## ErNiAl4 intermetallic in Cmcm
r²SCAN results
shear modulus: 67 GPa
Young's modulus: 166 GPa

## indium aluminum oxide (InAlO3) in P63/mmc
r²SCAN results
shear modulus: 99 GPa
Young's modulus: 256 GPa